Q: What does r2SCAN+rVV10 give for a neutral Ca-on-Sn antisite (5-fold site) in Ca2Pt4AuSn3 in P-4m2 (30-atom cell)?
A: The near-Fermi-level density of states (DOS, window half-width ≈ 0.4 eV) is 0.385 states/eV per atom.

Task: estimate the DFT-PBEsol result for a neutral Mo vacancy in ZrNbMoIr in F-43m (32-atom cell, from the pure elements).
Answer: E_f 0.98 eV

Q: What does DFT-r2SCAN give for a Ga-for-Ge substitution in hexagonal Bi2Ge3O9 in P63/m (on 1 of 6 sublattice sites)?
A: The energy of substitution is 1.67 eV.

Task: estimate the mBEEF result for BaTeSe2 in P4mm.
Answer: formation energy per atom -1.19 eV atom⁻¹

Q: What does r2SCAN+SOC give for LaAuCu4 in F-43m?
A: The near-Fermi-level density of states (DOS, window half-width ≈ 0.4 eV) is 0.441 states/eV per atom.

Q: What does PET-OMat-S (machine-learned potential) give for rhombohedral Ba2Pt6GaAs in R-3m (remark: without LO-TO splitting)?
A: The highest optical phonon frequency at Γ is 265 cm⁻¹.

Task: estimate the DFT-r2SCAN result for InAl2Sb3 in Imm2.
Answer: average volume per atom 31.3 A^3/atom

Q: What does r2SCAN+D3(BJ)-ATM give for a neutral K monovacancy in orthorhombic KAgO2 in Pmmm (vs. pure elements, 32 atoms/cell)?
A: The E_f is 4.13 eV.

Task: estimate the PET-MAD-S 1.6 (machine-learned potential) result for Sr2ZnHg2Al in P-6m2 (remark: doubtful: the cell and its end members may not have kept one structure).
Answer: mixing energy relative to Sr2Zn3Al and Sr2Hg3Al in the P-6m2 structure -23.09 meV/atom

Task: estimate the DFT-r2SCAN result for the orthorhombic Nb6Mo5Mn (001) surface in Immm (6.7 Å thick film).
Answer: mean nearest-neighbour (NN) spacing 2.701 Å, vertical distance between the film's topmost and bottommost nuclei 4.432 Å and minimum atomic pair distance r_min 2.684 Å

Q: What does DFT-PBEsol give for the monoclinic Ge2Si3 (001) surface in C2/c (15.5 Å thick hydrogen-passivated film)?
A: The electron affinity (EA) is 3.75 eV.

Task: estimate the DFT-HSE06 result for I substituting for Te in TaSiTe in P4/nmm (1 in 8).
Answer: near-Fermi-level density of states (DOS, window half-width ≈ 0.4 eV) 0.379 states/eV per atom

Task: estimate the DFT-r2SCAN result for a film, in (010) orientation, of Ca2PdAu (≈9-Å-thick layer with the outermost Au substituted by Pt, indices in the ordered crystal's lattice basis).
Answer: near-Fermi-level density of states (DOS, window half-width ≈ 0.2 eV) 0.311 states/eV per atom

Q: What does mBEEF give for a two-dimensional structure of monoclinic SnMoSe4 in Cm (2 ML)?
A: The calculated energy band gap is 0.00 eV.

Task: estimate the DFT-r2SCAN result for the orthorhombic SrZnGa (100) surface in Imm2 (9.2 Å thick film).
Answer: near-Fermi-level density of states (DOS, window half-width ≈ 0.2 eV) 0.474 states/eV per atom

Q: What does DFT-r2SCAN give for the monoclinic TiMo8 (010) surface in C2/m (8.8 Å thick film)?
A: The near-Fermi-level density of states (DOS, window half-width ≈ 0.2 eV) is 0.804 states/eV per atom.

Q: What does r2SCAN+SOC give for the (110) surface of Cs2HgF6 in Fm-3m (12.8 Å film)?
A: The vacuum work function is 7.44 eV.

Q: What does DFT-HSE06 give for neutral antisite Sc on the Rh sublattice (14-fold site) in rhombohedral Sc3Rh4Cu in R-3m (simulation box of 32 atoms)?
A: The near-Fermi-level density of states (DOS, window half-width ≈ 0.4 eV) is 0.331 states/eV per atom.

Q: What does HSEsol give for the rhombohedral Cd3Hg2Se5 (11-20) surface in R3m (4.3 Å thick film)?
A: The calculated energy band gap is 2.32 eV.

Task: estimate the DFT (LDA) result for the tetragonal Rb3Mn2Br7 (100) surface in I4/mmm (7.9 Å thick film) (remark: not the ground state).
Answer: electron affinity (EA) 3.76 eV

Q: What does MACE-MPA-0 (machine-learned potential) give for the tetragonal BaMg2Si2 (100) surface in I4/mmm (9.2 Å thick film)?
A: The surface energy σ is 0.82 J/m^2.

Q: What does r2SCAN+rVV10 give for As substituting for S (site 4 of 8) in ZrSn3S8 in P3m1 (1 in 24)?
A: The total spin magnetic moment of the cell is 1 μ_B and the largest on-site spin moment is 0.324 μ_B.

Q: What does HSE03 give for the trigonal TaWN2 (11-20) surface in P3m1 (7.5 Å thick film) (remark: doubtful: the gap is so narrow that the bands may be crossed or inverted)?
A: The calculated minimum direct band gap is 0.113 eV.

Q: What does PET-OMAD-S (machine-learned potential) give for a neutral Sr monovacancy in tetragonal SrRhGe2Si in I4mm (vs. pure elements, 45 atoms/cell)?
A: The E_f is 3.65 eV.